## layered hexagonal phase of AlN with a boron cation fraction of 8.33%, constrained to stay flat, in-plane cell vectors of the wurtzite phase's (0001) plane scaled by +3% biaxial strain, one special quasi-random Al₄₄B₄N₄₈ cell
LDA results
remark: not checked against measurements
relative energy with respect to the wurtzite film: 214.3 meV per formula unit

## amorphous SiO2 with 4.1 Si-CH3 per nm², etch step (*O)3Si(CH3) + HF(g) + HF(g) → (*O)3SiF + CH4(g) + HF(g) (HF replacing CH3, with a second HF as the proton's relay), at the Si that starts bonded to O at 1.61, O at 1.64, O at 1.66 and C at 1.84 Å, whose 1.84 Å bond breaks, 1.45 nm² cell
transition-state theory on r2SCAN+rVV10 results
remark: this method missed its lab check on barriers; a higher saddle may lie on the way; may include the release of crowding strain; one patch of a glass that a learned potential made; one site of one small amorphous model
log10(k/s⁻¹) for barrier crossing from the adsorbed state at 25 °C: -26.8
log10(k/s⁻¹) for barrier crossing from the adsorbed state at 250 °C: -10.5
log10(k/s⁻¹) for barrier crossing from the adsorbed state at 600 °C: -1.9

## amorphous In-Ga-Zn oxide (In:Ga:Zn = 2:1:3), H atom (neighbours Zn at 1.62 Å (which has 3 O), In at 2.05 Å (4 O); nearest O at 2.63 and 2.83 Å) at an O vacancy holding one H (charge -1; as H on metal; the missing O was bonded to 2 In, 1 Ga and 1 Zn; nearest metals In at 2.1 Å, Zn at 2.1 Å, Ga at 2.1 Å, In at 2.2 Å and Zn at 3.3 Å)
LAK on r2SCAN geometries results
remark: such values missed their lab check, which had only other elements; a learned potential made the glass; metals trap two of the electrons, and in HSE06 such forms are almost never as stable as charge +1; includes a lasting rearrangement of the glass
²H quadrupole coupling constant C_Q: 0.068 MHz
quadrupolar asymmetry parameter η_Q: 0.24

## m-phase ZrO₂(010) film between TiN(001) contacts with 5.5 added oxygen atoms per square nanometer, Zr atom (bonded to 6 O at 2.00 to 2.46 Å and 1 Cl at 2.47 Å; bonded to the added Cl; 3.4 Å into the monoclinic ZrO2(010) from the electrode's outer plane) at Cl on O's site (2.1 Å into the monoclinic ZrO2(010) from the electrode's outer plane) in a stack
r2SCAN ΔSCF results
remark: atoms' shifts narrowly missed their lab check; one small model of the interface; a final state screened by an electron from the metal, up to 1 eV under the poorly screened one; the oxide's binding energies are probably too high
ΔE_B(Zr 3d) relative to ZrF₄ vapor (solid referred to the Fermi level, vapor to the vacuum level): -9.04 eV

## N_O in amorphous In-Ga-Zn-O (In:Ga:Zn = 2:3:1), O site originally coordinated by two Ga at 1.87 and 2.04 Å and two In at 2.26 and 2.41 Å
HISS results
remark: a learned potential made the glass; not checked against measurements, and a related check on crystals missed; a single hole may be bound too weakly; one site in one model; may include the glass's own relaxation
donor ionization energy (1+/0): 1.83 eV
(0/1-) charge transition level below the CBM: 1.61 eV
(1+/0) charge transition level above the VBM: 1.79 eV
acceptor ionization energy (0/1-): 2.01 eV

## gaseous Ta(SiH3)F4⁺, doublet, rearranged, cation of: tetrafluoro(silyl)tantalum
ωB97X-D3(BJ) results
charge on the Ta atom from Hirshfeld population analysis (HPA): 1.08 e
least positive Hirshfeld charge at a single F center: -0.16 e
most positive Hirshfeld charge on a single F atom: -0.10 e
Hirshfeld spin on Ta: 0.91
lowest Hirshfeld spin population on a single F atom: 0.01
highest fluorine atomic spin population (Hirshfeld): 0.03

## free-standing (101) slab of polar orthorhombic (Pca21) ZrO₂ with 8 cation layers, polar axis [001], 37 Å² surface cell with 1 × (N substituted for O on the P+ surface, H⁺ adsorbed on the P− surface)
LDA on r2SCAN+rVV10 geometries results
remark: not checked against measurements; sensitive to the arrangement of H
vacuum level offset ΔE_vac (positive polar face minus negative polar face): 0.39 eV

## W (space group Im-3m), Ca on W's site at the top of the slip by 1/2[11-1] on (112)
r2SCAN results
remark: not checked against measurements
segregation energy at the site closest to the fault plane (negative = bound): -1.063 eV

## PH₃ on the TiN(111) surface passivated by a complete layer of NH where the next N layer would be, associative (non-dissociative) adsorption at 1.08 nm⁻²
r2SCAN+rVV10 results
remark: an idealized termination
shortest non-bonded adsorbate P to surface H distance: 2.83 Å
largest Δr(P–H) upon adsorption: 0.002 Å

## beta-Si3N4 (space group P63/m), Ti on Si's site next to a vacancy of N, charge -1, on the N site with 3 Si at 1.73 Å, atom: Si with 3 N at 1.78 to 1.81 Å, 1.6 Å from the defect
r2SCAN results
remark: the vacancy's electrons may be shared out unevenly
ground-state q_Bader(Si): 1.97 e
shift in the QTAIM atomic charge of Si from its value in the defect-free crystal: -1.11 e

## Si(100)-(2×1) surface made up of H–Si–Si–OH dimers with all OH groups on one side of the row, band of the bend of OH bonded to Si (mixed with the motion of the slab's own bonds; 2 modes per cell) at the reacting site before the step O-H* + Hf(NEtMe)4 → O-Hf(NEtMe)3* + HNEtMe, 1.2 nm² supercell
rev-vdW-DF2 results
remark: not checked against measurements
infrared intensity I_⊥ (per cell, field perpendicular to the surface plane): 38 km/mol

## free pair of neutral manganese and bromine atoms, state: lowest found, energy reference: free atoms
scalar-relativistic CCSD(T) results
remark: not checked against measurements
interatomic potential energy U(r) at r = 0.4 Å: 2782.5 eV
interatomic potential energy U(r) at r = 0.45 Å: 1952.0 eV
interatomic potential energy U(r) at r = 0.5 Å: 1418.0 eV
interatomic potential energy U(r) at r = 0.6 Å: 808.8 eV
interatomic potential energy U(r) at r = 0.7 Å: 484.7 eV
interatomic potential energy U(r) at r = 0.8 Å: 294.5 eV

## reaction Rh(cod)Cp(g) + 35/2 HCHO(g) → Rh(s) + 35/2 CO(g) + 13 CH4(g), cod: 1,5-cyclooctadiene
rev-vdW-DF2 results
remark: this method missed its lab check, putting depositions too far uphill
ΔE_rxn (electronic): -6.68 eV
Δ_rG at 200 °C, p_i = 1 bar for every gas: -15.39 eV
Δ_rG at 300 °C, p_i = 1 bar for every gas: -17.11 eV
Δ_rG at 400 °C, p_i = 1 bar for every gas: -18.80 eV

## amorphous In-Ga-Zn oxide (In:Ga:Zn = 2:2:1), Zn atom (bonded to 4 O; 2.82 Å from the defect) at interstitial H (charge -1; as H on metal; nearest metals Ga at 1.6 Å, In at 2.7 Å, Zn at 2.8 Å, In at 3.1 Å and Ga at 3.5 Å)
LAK on r2SCAN geometries results
remark: such values missed their lab check; a learned potential made the glass; usually not the lowest form at this charge; includes a lasting rearrangement of the glass
QCC C_Q for Zn-67: 16.6 MHz

## clean Ge(001)-2x1, reaction GeH2(g) → GeH2* (addition to dangling bonds; the Ge atom bridges the two sites) at neighbouring atoms of two dimers in one row (bare Ge and bare Ge), surface cell area 2.56 nm²
r2SCAN+rVV10 results
product Ge-Ge bond distance (shorter of the two bonds formed): 2.52 Å
length of the longer of the two new Ge–Ge bonds in the product: 2.53 Å

## elementary step NH₃* + I* → NH₂* + HI* on Mo(321)
harmonic transition-state theory on RPBE//rev-vdW-DF2 results
200 °C forward rate constant per site at unit coverages, log10(k/s⁻¹): -1.9
300 °C forward rate constant per site at unit coverages, log10(k/s⁻¹): 0.6
400 °C forward rate constant per site at unit coverages, log10(k/s⁻¹): 2.3
log10(k_rev/s⁻¹) at 300 °C, per site at unit coverages: 10.6

## the gas-phase reaction CH3CH(CH3)CH3 → CH3C(CH3)CH3 + H
RPBE//PBE0-D3(BJ) results
remark: not checked against measurements
enthalpy change for the reaction at 298 K: 365.3 kJ/mol

## additional O atom in a-WSi₂, in one cell, at the highest saddle of the easiest endless path, with nearby atoms Si 1.71, Si 1.77, Si 1.96, W 2.58 Å away, without zero-point energy
RPBE on rescaled r2SCAN geometries results
remark: not checked against measurements; for H in metallic glasses such barriers are mostly above the measured ones; a learned potential made the glass
activation energy Q_p for permeation from gaseous triplet O₂ on a per-atom basis: -0.20 eV

## gaseous SiH2Me, name: dihydrido(methyl)silicon
r2SCAN-D4//ωB97X-D3(BJ) results
remark: not checked against measurements
IE_v: 8.36 eV
AIE: 7.51 eV
EA_v: 0.44 eV
vertical detachment energy (VDE) of the anion: 1.45 eV

## GaN (space group P6₃mc, No. 186), wurtzite-type, pure shear stress on (0001) along [11̄00] added to a fixed isotropic tension of 2 GPa, cell otherwise relaxed, stress and strain taken from the prestressed state
PBEsol results
remark: not checked against measurements
τ_ideal (true shear stress, first peak): 19.8 GPa
engineering shear strain γ_m corresponding to the stress maximum: 33.3 %

## 1T-HfS₂, zinc-for-hafnium substitution, dopant-favourable growth limit, (Δμ_Zn, Δμ_Hf) = (-1.79, -5.1) eV with respect to the elements
r2SCAN+rVV10 with HSE06 band edges results
remark: not checked against measurements
charge-state 0 formation energy (E_F at the VB maximum): 2.63 eV
charge-state -2 formation energy (E_F at the VB maximum): 3.60 eV
formation energy (E_F = E_g/2): 1.74 eV

## diffusion of the interstitial N along the Σ5 (310)[001] symmetric tilt grain boundary in CsCl-type IrAl
r2SCAN results
remark: not checked against measurements
E_seg relative to the same defect in bulk IrAl (negative = bound): -2.97 eV

## OH-terminated amorphous Al₂O₃ (7.2 OH nm⁻²), Mo(CO)6 adsorbed on a full inhibitor layer of HCOOH (bound by HCOOH + OH* → CHO2* + H2O; 4.5 per nm²), less one molecule per cell,, 1.11 nm² surface unit cell
HSE06-D3(BJ)//r2SCAN+rVV10 results
remark: not checked against measurements; one patch of a glass that a learned potential made; the slab has a lower form
molecular adsorption energy, E(surface + molecule) − E(surface) − E(molecule): -0.74 eV

## porous OSG (SiCOH) network of composition Si₂₇C₁₈O₄₅H₅₄ with three Si atoms for every two methyl groups, reaction Si-O + HF → Si-F + H-O of one molecule with one Si-O bond, a single typical 1.63 Å bond between the attacked Si (bound to 3 O, 1 C) and the leaving O (bound to 2 Si, bond angle 133°)
r2SCAN+rVV10 results
remark: this method missed its lab check on reaction energies; the glass is a bond-switching model
energy change on reaction, starting from the free gas and the gas-free glass (negative when favoured): -0.37 eV

## 3C polytype of SiC (F-43m) in which germanium substitutes for 0.926% of the silicon atoms (4.5×10²⁰ dopants per cm³), without spin-orbit coupling, periodic arrangement of neutral dopant atoms, undoped bulk r2SCAN cell dimensions
TASK on r2SCAN geometries results
remark: the same calculation in HSE06 missed its lab check
calculated doping-induced band gap change between the host-like band edges: 0.003 eV

## gas-phase dissociation TaCl3(OEt)⁻ → TaCl3⁻ + OEt
ωB97M-V//ωB97X-D3(BJ) results
remark: not checked against measurements; spin-contaminated; a ground state's spin is unsure; a structure keeps a stray imaginary mode
energy change on dissociation at 0 K: 4.76 eV

## gas-phase dissociation NiCl2(NMe3) → NiCl(NMe3) + Cl
PBE0-D3(BJ)//ωB97X-D3(BJ) results
remark: not checked against measurements
bond dissociation energy at 0 K: 3.48 eV

## GaInZnO₄ (space group R3m, No. 160), magnesium-for-gallium substitution, ordered model, q = -1
HSE06 results
d(Mg–O) for the 3 closest O atoms: 1.99 Å
Mg–O bond-stretching stiffness for each of the 3 O atoms closest to Mg: 4.8 eV/Å²
Mg–O distance (4th nearest O atom): 2.03 Å
spring constant along the line from magnesium to the 4th closest oxygen atom: 3.6 eV/Å²
Mg–O distance (5th nearest O atom): 2.05 Å
spring constant along the line from magnesium to the 5th closest oxygen atom: 3.0 eV/Å²

## Ag (space group Fm-3m), Cl on Ag's site
RPBE + defect scattering theory results
dilute-limit defect resistivity per at.%: 7.24 μΩ cm per at.%

## Cr-doped tetragonal (P42/nmc) ZrO₂ with Cr on 6.25% of cation sites and compensating vacancies on 1.56% of O sites, fully relaxed Zr₃₀Cr₂O₆₃ supercell, one special quasi-random structure
r2SCAN+rVV10 results
remark: not checked against measurements
calculated band gap (counting any defect levels): 1.91 eV

## the gas-phase dissociation BiCl3⁻ → BiCl2⁻ + Cl
ωB97M-V//ωB97X-D3(BJ) results
remark: not checked against measurements
energy change on dissociation at 0 K: 3.01 eV

## bare Ru(0001), reaction Ru(dmbd)(CO)3 → Ru(dmbd)(CO)2* + CO* (Ru(dmbd)(CO)3 = tricarbonyl(2,3-dimethylbutadiene)ruthenium) at a full inhibitor layer of pyridine (bound by pyridine → pyridine*; 2.5 per nm²), 1.57 nm² cell
r2SCAN+rVV10 results
remark: other bonds change too; the inhibitors move aside, over an unknown barrier
q_Bader of the reacting C atom at the transition state: 0.41 e